Computed values

The etch step (*Si)(*SiH)2SiF + H2O(g) → (*Si)(*SiH)SiF(OH) + *SiH2 (H2O breaking the Si-Si chain bond) on (110) surface of silicon with every outermost atom terminated by a single hydrogen atom (1.25 nm² cell) was studied in transition-state theory on RPBE//r2SCAN+rVV10 (remark: r2SCAN+rVV10 missed its lab check on barriers), where its log10 of the elementary-step rate per free surface site in s⁻¹ from the gas at p = 1 Torr and T = 25 °C equals -33.6, its log10 of the elementary-step rate per free surface site in s⁻¹ from the gas at p = 1 Torr and T = 250 °C equals -18.2 and its log10 of the elementary-step rate per free surface site in s⁻¹ from the gas at p = 1 Torr and T = 600 °C equals -9.8.

Within r2SCAN+rVV10, rocksalt-structured MgO ((111) film clamped to the lattice of VN, space group R-3m) (remark: not checked against measurements) is found to have a calculated energy gap of 6.04 eV.

An O atom (bonded to 1 Ga and 3 Zn at 1.86 to 2.22 Å) in non-crystalline In–Ga–Zn oxide with [In]:[Ga]:[Zn] = 4:2:3 (defect-free, quenched sample 2) was studied in r2SCAN with semicore states (remark: such values missed their lab check; a learned potential made the glass), where its oxygen-17 quadrupolar coupling C_Q equals 3.31 MHz.

Within HSE06 on r2SCAN geometries, an O atom (bonded to 3 Ga at 1.84 to 1.96 Å) in amorphous InGaZnO4 (cooled at 270 K/ps) (defect-free, quenched sample 3) (remark: such values missed their lab check; a learned potential made the glass) is found to have an oxygen-17 quadrupolar coupling C_Q of 6.79 MHz.

Within DD-r2SCAN, the B(Al)–Vac(Al) complex in w-aluminum nitride (in its lowest form at each charge) (remark: not checked against measurements) is found to have a minimum principal component of the elastic dipole tensor, charge state -1, Fermi level at the valence band maximum (positive for expansion) of -17.3 eV, a P_2 (principal elastic dipole components ordered P_1 ≤ P_2 ≤ P_3, positive = expansive), q = -1, E_F = E_VBM of -5.3 eV and a P_1 in the -1 charge state for E_F = E_v (elastic dipole principal values ordered P_1 ≥ P_2 ≥ P_3, positive for dilatation of the crystal) of -0.6 eV.

polar orthorhombic ZrO2 whose cation sites are 3.12% La and 3.12% Gd, with 1.56% of the O sites vacant to compensate (stress-free, one quasi-random Zr30LaGdO63 cell, lowest unconstrained path found for polarization reversal in 32 formula units) was studied in r2SCAN+rVV10 (remark: not checked against measurements), where its polarization reversal barrier equals 32.7 meV per formula unit.

the reaction MoO2(acac)2* + O* → MoO2(CH3C(O)CHC(CH2)O)(acac)* + OH* on Mo(111) (acac: acetylacetonate) was studied in optB88-vdW//rev-vdW-DF2 (remark: this method puts whole depositions too far uphill), where its ΔE_r (each adsorbed species calculated separately) equals -0.59 eV.

Within B2GP-PLYP-D3(BJ)//ωB97X-D3(BJ), the gas-phase dissociative electron attachment e⁻ + AsEt → As⁻ + C2H5 (remark: not checked against measurements) is found to have a 0 K thermochemical limit for the reaction of 1.49 eV.